formula, space group, system, theory, E_vac − E_CBM [eV]
(001) Bi2 Li9 Sb1 surface, "Immm, no. 71", film 14.0 angstroms in thickness, r2SCAN, 2.82